Task: estimate the DFT-LDA result for NbTiO4 (space group Cmmm).
Answer: density of states N(E) averaged over approximately EF ± 0.2 eV 0.561 states/eV per atom

Q: What does GGA-PBEsol give for Pd3Co3Mg2C2 (space group P-4m2)?
A: The density of states N(E) averaged over approximately EF ± 0.2 eV is 0.572 states/eV per atom.